Calculated properties

compound & case & theory & remark & result \\
\hline
free-standing (101) slab of tetragonal (P42/nmc) HfO2 with 3 cation layers & 4 O removed from each face of the 45 Å² slab cell with 2 F added for each one, indexed using cell edges of 3.6, 3.6 and 5.2 Å & r²SCAN on r²SCAN+rVV10 geometries & not checked against measurements; it may have no barrier to the lower form; only metastable & surface formation energy (mean of both faces, relative to the crystal and free HF and H2O at 0 K) -0.8 J/m^2; ΔE vs. bulk m-phase (P21/c) and free HF and H2O at 0 K -218.6 meV per cation; surface reaction energy for HF on the bare film, per O swapped for 2 F with H2O eliminated (negative if downhill) -1.460 eV; magnitude of the vacuum-level step across the film 0.00 eV \\
free-standing (101) slab of polar orthorhombic (Pca21) Hf0.5Zr0.5O2 with 8 cation layers & polarization along c, alternating Hf and Zr planes, 1 F⁻ adsorbed on the positive surface and as many O replaced by F on the negative surface per 37 Å² cell & one-shot HSE06 on r²SCAN+rVV10 orbitals and geometries & not checked against measurements & surface formation energy (mean of both faces, relative to the crystal and free HF and H2O at 0 K) 1.0 J/m^2; ΔE vs. bulk m-phase (P21/c) and free HF and H2O at 0 K 343.8 meV per cation; bulk energy of the parent phase with respect to monoclinic P21/c bulk 66.1 meV per cation; formation energy per surface charge pair from the bare film and HF, with H2O as byproduct (negative values are favorable) -3.841 eV; change in ionization potential relative to the bare film (from the bulk VBM, averaged over both surfaces) 0.62 eV \\